First-principles data

Compound; Space group; Functional; Result
BaZn2Al2; I4/mmm, tetragonal; DFT (r2SCAN); "Ba 5p PDOS per atom integrated over occupied states 6.0; occupied Ba 5p band centre relative to EF -13.19 eV; Zn 3d PDOS per atom integrated over occupied states 10; occupied Zn 3d band centre relative to EF -7.29 eV; Al 3p PDOS per atom integrated over occupied states 3.0; occupied Al 3p band centre relative to EF -2.09 eV"
PdInTe4; C2/m, monoclinic; r²SCAN+rVV10; "unscreened free-carrier plasma energy ħω_p 4.50 eV; smallest principal Drude plasma energy ħω_p 4.25 eV; lowest volume plasmon energy Ep 16.46 eV; plasmonic figure of merit −ε′/ε″ at 633 nm 0.64; αs (opaque sample) 33 %; luminous transmittance T_lum for a 10 nm thin film 26 %"
NaPuAs2O7; P1; DFT (r2SCAN); E_f -1.98 eV atom⁻¹
RuI3; R-3; r²SCAN+rVV10; Fermi-level density of states g(EF) in the presence of SOC 0.79 per eV per atom
RbZnInI4; P21/m; r²SCAN+rVV10; "formation energy relative to the convex hull 17 meV per atom; atomisation energy per atom 2.49 eV atom⁻¹; crystallographic density Dx 4.59 g/cm³; heat of formation with spin-orbit effects included -0.911 eV atom⁻¹"
Ti6MoRu5; Immm; DFT (r2SCAN); "Ti 3d PDOS per atom integrated over occupied states 2.8; occupied Ti 3d band centre relative to EF -2.12 eV; Mo 4d PDOS per atom integrated over occupied states 5.6; occupied Mo 4d band centre relative to EF -1.68 eV; Ru 4d PDOS per atom integrated over occupied states 7.4; occupied Ru 4d band centre relative to EF -2.57 eV"
NbVO5; Pnma, orthorhombic; DFT (r2SCAN); bulk modulus K 115 GPa
KVS3; P2_1/m, monoclinic; r²SCAN+rVV10; "volume-normalised absorption cross-section of a small spherical particle in water over 400–700 nm 14 μm²/μm³; volume-normalised absorption cross-section of a small spherical particle in water over 700–1350 nm 4.0 μm²/μm³"
La4Pd12Sn; Im-3m, cubic; DFT (r2SCAN); "⟨V_Bader⟩(La) 19.6 Å³; ⟨V_Bader⟩(Pd) 19.3 Å³; ⟨V_Bader⟩(Sn) 19.3 Å³"
ordered Cd0.5Zn0.5Te0.5Se0.5; R3m, rhombohedral; r²SCAN+rVV10; me* 0.11 m₀
C18H28CuN6O10; P-1, triclinic; hybrid DFT (HSE06); calculated band gap 2.22 eV
SrCuCr2O8; P-1, triclinic; r²SCAN+U; "TC 1.7 K; TMF 3.9 K; Curie–Weiss temperature 3.9 K; magnon bandwidth W 4.1 meV; spin-wave exchange stiffness D 2.4 meV Å²; exchange stiffness 0.01 pJ/m"
SrPd4P6; C2/c, monoclinic; r²SCAN shifted to the HSE06 gap; "calculated absorption edge offset above Eg 0.17 eV; direct absorption onset at α = 10 μm⁻¹ 1.05 eV; direct absorption coefficient at 589 nm 41 per μm; ideal solar cell efficiency for a 0.5 μm thick absorber with direct absorption only 6.2 %"
Cs2KThAt6; P4/mmm; r²SCAN+rVV10; "Th 5f PDOS per atom integrated over occupied states 0.5; occupied Th 5f band centre relative to EF -4.00 eV; At 6p PDOS per atom integrated over occupied states 5.4; occupied At 6p band centre relative to EF -4.39 eV"
CuTaNbTe4; Pm, monoclinic; DFT (r2SCAN); single-crystal elastic constant C46 2.3 GPa
HfAu4In; C2/m, monoclinic; DFT (r2SCAN); E_f -0.42 eV atom⁻¹